{"formula": "CaSrCs₂Br₆", "sg": "#225", "xc": "HSE06", "remark": "without LO-TO splitting", "highest zone-center phonon frequency [cm-1]": 199}
{"formula": "Cu3AsTe2Se2", "sg": "C2", "case": "+1% uniaxial strain along [001]", "xc": "LDA", "density of states within about 0.2 eV of the Fermi level [states/eV per atom]": 0.407}